Computed values

Q: What does r2SCAN+U+rVV10 give for hexagonal cobalt monoxide?
A: The max. atomic moment is 2.45 μ_B, the saturation magnetization is 0.00 T and the energy of the lowest non-ferromagnetic order relative to the ferromagnetic state is -58.8 meV per magnetic atom.
When CoO (Fm-3m) is measured, the ordered moment is 3.8 μB (for Co, bulk).

Q: What does PBEsol give for HgWO₄ (mercury(II) tungstate) in C2/c?
A: The formation energy from the elements is -1.6 eV/atom.
Experiment gives it a formation enthalpy of -937 kJ/mol, or -1.62 eV/atom (298 K).

Task: estimate the HSEsol result for SrI2 in Pbca.
Answer: formation energy from the elements -1.9 eV/atom
In the lab, it shows a formation enthalpy of -558.1 kJ/mol, or -1.928 eV/atom (298 K).

Q: What does PBE give for Al₄B₁₂La₃ in P4/mmm?
A: The calculated band gap Eg is 0.0 eV.